We ran PET-OMAD-S (machine-learned potential) on ordered Hf$_{0.75}$Zr$_{0.25}$O$_2$ (Amm2) (+3.38% shear strain between [010] and [100]) and found that its E(ε) − E(0) is 6.672 meV atom⁻¹ and its shear stress component is 5.779 GPa.
When KSbS$_2$ (R$\bar{3}$m) is calculated with PBE, the bulk modulus K is 40 GPa.